DFT results

- Al3AgCo2 (space group P4/mmm), (110) surface plane, t_film = 8.0 Å: DFT-r2SCAN (remark: doubtful: it includes the strain energy of another functional's geometry) surface energy 1.9 J/m2
- Heusler AlAu2Sc, (110) surface plane, t_film = 11.5 Å: vdW-DF-cx density of states within about 0.2 eV of the Fermi level 0.506 states/eV per atom